Computed values

Within r2SCAN+rVV10, a gain peak (mostly the C-O stretch of O bonded to C and Cu) in the infrared difference spectrum (after less before, reacting groups only, field normal to the surface, 20 cm-1 line width) of the step Cu(acac)2 → Cu(acac)* + acac* on clean Ru(0001) surface (lateral cell size 1.0 nm²) (remark: such values missed their lab check in r2SCAN+rVV10; the product may have lower forms) is found to have a wave number (harmonic) of 1526 cm⁻¹.